Simulation summary

Calculations on the gas-phase reaction Cu(OtBu) → Cu(OH) + Me2C=CH2 with ωB97M(2)//PBE0-D3(BJ) (remark: not checked against measurements; the program warned about an electronic state) yield an enthalpy of activation at 298 K (one step) of 239.2 kJ mol⁻¹.
Calculations on the gas-phase reaction SiMe(OMe)3 + HF → SiF(OMe)3 + CH4 with PBE0-D3(BJ) (remark: not checked against measurements; the barrier from the reactants' complex may be much higher) yield a one-step barrier height in enthalpy at 298 K with respect to the free reactants of 128.3 kJ mol⁻¹ and a S(TS) − ΣS(separated reactants) at 298 K and 1 bar, one step of -161 J/(mol K).
With PW6B95-D3(BJ)//ωB97X-D3(BJ), we obtain for the gas-phase protolysis TaCl5 + H2O2 → Ta(OOH)Cl4 + HCl (remark: the same calculation in ωB97M-V missed its lab check on activation energies) an enthalpy barrier at 298 K with respect to the free reactants on the singlet potential energy surface of 14.3 kJ mol⁻¹.
Calculations on the gas-phase reaction Mo(MeCp)(CO)(NO) + HOSiH2OSiH2OH → MoH(OSiH2OSiH2OH)(MeCp)(CO)(NO) (second reactant: a molecular model of a pair of neighbouring silanols; surface modeled: silica) with ωB97M-V//ωB97X-D3(BJ) (remark: not checked against measurements; a proton relay through the neighboring OH wasn't searched, and can be far lower) yield an enthalpy barrier at 298 K with respect to the free reactants on the singlet potential energy surface of -38.2 kJ mol⁻¹.
Calculations on the homogeneous gas reaction MoOF4 + H2O → Mo(OH)2F4 (addition route) with PW6B95-D3(BJ)//ωB97X-D3(BJ) (remark: not checked against measurements) yield an enthalpy barrier at 298 K with respect to the free reactants on the singlet potential energy surface of 103.5 kJ mol⁻¹.
Calculations on the gas-phase protolysis Rh(MeCp)(chd) + HCl → Rh(chd)Cl + MeCpH (MeCpH: 1-methylcyclopentadiene, chd: 1,3-cyclohexadiene) with r2SCAN-D4//ωB97X-D3(BJ) (remark: the same calculation in ωB97M-V missed its lab check on activation energies; the saddle lies below the separated products) yield an enthalpy barrier at 298 K with respect to the free reactants on the singlet potential energy surface of 66.8 kJ mol⁻¹.
With PBE0-D3(BJ), we obtain for the gas-phase reaction Ir(acac)3 → Ir(acac)2(CH3) + CH3C(O)CHCO (acac: acetylacetonate) (remark: the same calculation in ωB97M-V missed its lab check on main-group barriers; a bond opens before this saddle, over an unknown barrier) an activation enthalpy at 298 K (one step) of 364.6 kJ mol⁻¹ and an Eyring activation entropy at 298 K and 1 bar (single step) of 22 J/(mol K).
With ωB97M-V//PBE0-D3(BJ), we obtain for the gas-phase reaction GeMe3(NHiPr) → GeMe3(NH2) + propene (remark: not checked against measurements) an enthalpy of activation at 298 K (one step) of 267.0 kJ mol⁻¹, a one-step Gibbs energy of the transition state relative to the reactants at 298 K and 1 bar of 268 kJ mol⁻¹, a one-step Gibbs energy of the transition state relative to the reactants at 500 K and 1 bar of 269 kJ mol⁻¹ and a one-step Gibbs energy of the transition state relative to the reactants at 700 K and 1 bar of 270 kJ mol⁻¹.
Calculations on the gas-phase reaction InCl2(NMe2) → InHCl2 + MeN=CH2 with r2SCAN-D4//PBE0-D3(BJ) (remark: not checked against measurements) yield an enthalpy of activation at 298 K (one step) of 148.6 kJ mol⁻¹.
With rev-vdW-DF2//PBE0-D3(BJ), we obtain for the gas-phase reaction AlH(CH3)I → Al(CH3) + HI (remark: the same calculation in ωB97M-V missed its lab check on main-group barriers; the saddle lies below the separated products) an activation enthalpy at 298 K (one step) of 207.5 kJ mol⁻¹.
Calculations on the gas-phase reaction SiMe3(OEt) + NH3 → SiMe2(NH2)(OEt) + CH4 with ωB97M-V//PBE0-D3(BJ) (remark: not checked against measurements; the barrier from the reactants' complex may be much higher) yield a one-step barrier height in enthalpy at 298 K with respect to the free reactants of 195.7 kJ mol⁻¹, a Gibbs free energy of activation at 298 K and 1 bar (one step, relative to separated reactants) of 241 kJ mol⁻¹, a Gibbs free energy of activation at 500 K and 1 bar (one step, relative to separated reactants) of 272 kJ mol⁻¹ and a Gibbs free energy of activation at 700 K and 1 bar (one step, relative to separated reactants) of 302 kJ mol⁻¹.
With ωB97M(2)//PBE0-D3(BJ), we obtain for the gas-phase reaction Ti(MeCp)Et3 → Ti(MeCp)HEt2 + C2H4 (remark: not checked against measurements) an enthalpy of activation at 298 K (one step) of 128.1 kJ mol⁻¹.
With RPBE//PBE0-D3(BJ), we obtain for the gas-phase reaction Al(CH3CH(CH2)CH3)2Br → Al(CH3CH(CH2)CH3)(CH3)Br + CH3CHCH2 (remark: the same calculation in ωB97M-V missed its lab check on main-group barriers) an activation enthalpy at 298 K (one step) of 134.7 kJ mol⁻¹.
With PBE0-D3(BJ), we obtain for the gas-phase reaction SiF3(OMe) → SiHF3 + HCHO (remark: not checked against measurements) an enthalpy of activation at 298 K (one step) of 326.4 kJ mol⁻¹ and an entropy change from reactants to transition state at 298 K and 1 bar, one step of -13 J/(mol K).
Calculations on the ligand redistribution SiHCl3(g) + SiH3N(CH3)2(g) → SiCl3N(CH3)2(g) + SiH4(g) with CCSD(T)//ωB97X-D3(BJ) (remark: not checked against measurements; part of the path wasn't followed, so the barrier may be higher) yield an enthalpy barrier at 298 K with respect to the free reactants on the singlet potential energy surface of 82.1 kJ mol⁻¹.
Calculations on the gas-phase reaction Hf(NEtMe)4 → HfH(NEtMe)3 + MeN=CHMe with r2SCAN-D4//PBE0-D3(BJ) (remark: not checked against measurements; the saddle lies below the separated products) yield an enthalpy of activation at 298 K (one step) of 160.2 kJ mol⁻¹.
Calculations on the gas-phase reaction SbF3 + NH3 → SbF2(NH2) + HF with ωB97M-V//PBE0-D3(BJ) (remark: not checked against measurements; the saddle lies below the separated products; the barrier from the reactants' complex may be much higher) yield a one-step barrier height in enthalpy at 298 K with respect to the free reactants of 31.6 kJ mol⁻¹, a Gibbs free energy of activation at 298 K and 1 bar (one step, relative to separated reactants) of 74 kJ mol⁻¹, a Gibbs free energy of activation at 500 K and 1 bar (one step, relative to separated reactants) of 103 kJ mol⁻¹ and a Gibbs free energy of activation at 700 K and 1 bar (one step, relative to separated reactants) of 132 kJ mol⁻¹.
Calculations on the gas-phase reaction Te(NMe2)2 → TeH(NMe2) + MeN=CH2 with PBE0-D3(BJ) (remark: not checked against measurements) yield an enthalpy of activation at 298 K (one step) of 179.6 kJ mol⁻¹ and an entropy change from reactants to transition state at 298 K and 1 bar, one step of 11 J/(mol K).
With PBE0-D3(BJ), we obtain for the gas-phase reaction SiMe3Et → SiHMe3 + C2H4 (remark: not checked against measurements) an enthalpy of activation at 298 K (one step) of 370.1 kJ mol⁻¹ and an entropy change from reactants to transition state at 298 K and 1 bar, one step of -8 J/(mol K).
Calculations on the gas-phase silylation reaction HfCl4 + SiH4 → Hf(SiH3)Cl3 + HCl with CCSD(T)//ωB97X-D3(BJ) (remark: not checked against measurements; its basis overbinds saddles with such heavy atoms, so the barrier is probably too low) yield an enthalpy barrier at 298 K with respect to the free reactants on the singlet potential energy surface of 204.8 kJ mol⁻¹.
Calculations on the gas-phase protolysis TiF4 + HN(CH3)2 → Ti(N(CH3)2)F3 + HF with r2SCAN-D4//ωB97X-D3(BJ) (remark: the same calculation in ωB97M-V missed its lab check on activation energies; the saddle lies below the separated products) yield an enthalpy barrier at 298 K with respect to the free reactants on the singlet potential energy surface of 52.0 kJ mol⁻¹.
With CCSD(T)//PBE0-D3(BJ), we obtain for the gas-phase reaction Sn(NEtMe)2 → SnH(NEtMe) + MeN=CHMe (remark: not checked against measurements) an enthalpy of activation at 298 K (one step) of 134.0 kJ mol⁻¹.
Calculations on the gas-phase reaction B(iBu)3 → BH(iBu)2 + Me2C=CH2 with PBE0-D3(BJ)//ωB97M-V (remark: the same calculation in ωB97M-V missed its lab check; the saddle lies below the separated products) yield an enthalpy of activation at 298 K (one step) of 112.0 kJ mol⁻¹.
Calculations on the gas-phase reaction AlH2(N(CH3)2) → AlH3 + CH3NCH2 with PBE0-D3(BJ) (remark: the same calculation in ωB97M-V missed its lab check on main-group barriers; the saddle lies below the separated products) yield an activation enthalpy at 298 K (one step) of 154.6 kJ mol⁻¹ and an Eyring activation entropy at 298 K and 1 bar (single step) of 7 J/(mol K).